Computed values

Compound & Space group & Case & Method & Remark & Magnetic moment [μB/atom] \\
\hline
trigonal Mn$_{2}$NiSSe$_{2}$ & #156 & - & r²SCAN & doubtful & 1.3 \\
tetragonal Eu$_{2}$ZrTiO$_{6}$ & #123 & - & LAK & - & 1.4 \\
monoclinic Zr$_{4}$Mo$_{5}$Fe$_{3}$ & #12 & ε_[010] = +1%, uniaxial & PBE & - & 0.3 \\
monoclinic Ti$_{3}$Pb$_{3}$S$_{2}$O$_{2}$ & #5 & - & LDA & - & 0.0 \\
La3Mn3Al2C2 & P-4m2 & at 12 GPa & LDA & - & 0.6 \\
orthorhombic FeCo$_{3}$ & #47 & - & PBEsol & - & 1.8 \\
orthorhombic SnFeGe & #46 & magnetic ordering: ferromagnetic & LDA & - & 0.4 \\
tetragonal Mn$_{3}$Sn & #139 & +3.6% (001) biaxial strain, out-of-plane dimension fixed & PBE & - & 0.3 \\
hexagonal RuAg & #187 & - & WC & doubtful & 0.3 \\
tetragonal CoNi$_{6}$Cu & #123 & ε_[001] = -1.6%, uniaxial & PBE & - & 0.6 \\
hexagonal Zn$_{4}$RhFeO$_{7}$ & #194 & - & PBE+U & - & 0.4 \\
monoclinic AgCrHfS$_{4}$ & #10 & ε_[100] = +1.6%, uniaxial & PBEsol & - & 0.4 \\